DFT results

Calculations on Zn2HfGeO6 in R-3, No. 148 (on the lattice of Zn2HfSnO6) with TPSS yield a computed band gap of 2.5 eV.